Simulation summary

Q: What does r²SCAN give for IrV2S4 (C2/m)?
A: The largest spin magnetic moment in an atom-centered sphere is 1.73 Bohr magnetons.

Task: estimate the r²SCAN result for Zn$_3$Ir$_2$Ti$_4$ (C2/m).
Answer: average Bader charge of Ti 1.39 e, average Bader charge of Ir -2.29 e and average Bader charge of Zn -0.33 e